| Formula | Case | Functional | Remark | C_Q(¹⁷O) [MHz] |
|---|---|---|---|---|
| reduced-density amorphous InGaZnO₄ (ρ = 5.53 g cm⁻³) | O atom (bonded to 2 In and 1 Zn at 1.96 to 2.07 Å), melt-quench model no. 8, without defects | LAK on r2SCAN geometries | such values missed their lab check; a learned potential made the glass | 4.57 |